{"formula": "HfGeTe4", "sg": "Cmc21", "xc": "r2SCAN+D4", "density [g cm⁻³]": 7.00, "signed distance to the hull of all other phases (positive above) [meV per atom]": -13, "experimental value": "density = 7.35 g/cm³ (orthorhombic, 113 K, X-ray density)"}
{"formula": "trigonal BiSbSe2S", "sg": "P3m1", "xc": "HSE", "calculated smallest direct gap [eV]": 1.03}
{"formula": "hexagonal In6Zn3Pt2Ba", "sg": "P6/mmm", "xc": "phonons alone in PBEsol, at 300 K", "300 K mean free path of conduction electrons [nm]": 13.1}
{"formula": "triclinic VO4Cl", "sg": "P1", "case": "spin polarisation off", "xc": "r2SCAN+rVV10", "density [g cm⁻³]": 3.17, "cohesive energy per atom [eV atom⁻¹]": 4.28}